{"compound": "trigonal Mg2OF2", "space_group": "P-3m1", "method": "HSE06 hybrid DFT", "calculated smallest direct band-gap energy Eg,dir [eV]": 7.00}
{"compound": "cubic AuBe2", "space_group": "Fd-3m", "method": "r2SCAN meta-GGA", "formation energy per atom [eV atom⁻¹]": -0.1}
{"compound": "chalcopyrite BeCN2", "space_group": "I-42d", "method": "r2SCAN meta-GGA", "largest squared coupling factor of the longitudinal thickness mode [%]": 0.3, "maximum longitudinal piezoelectric coefficient d33 [pC/N]": 0.5, "largest e33 over all crystal orientations [C/m²]": 0.41, "piezoelectric voltage coefficient g33 along the direction of its maximum [mV m/N]": 8.3, "hydrostatic piezoelectric strain constant [pC/N]": 0.0, "highest piezoelectric charge constant in shear [pC/N]": 1.2}
{"compound": "tetragonal Rb2AgPdI5", "space_group": "P4/mmm", "method": "r²SCAN+rVV10, averaged at 300 K", "mean hole effective mass mh* [m_0]": 0.33}